{"compound": "Cd2SeTe", "space_group": "R3m", "system": "biaxial ε∥ = +3%, (0001) plane", "method": "PBEsol", "remark": "without LO-TO splitting", "maximum zone-center phonon frequency (no LO-TO splitting) [cm⁻¹]": 172}
{"compound": "MoTi4CN4", "space_group": "R3m", "method": "PET-OMat-S (machine-learned potential)", "remark": "without LO-TO splitting", "maximum zone-center phonon frequency (no LO-TO splitting) [cm⁻¹]": 657}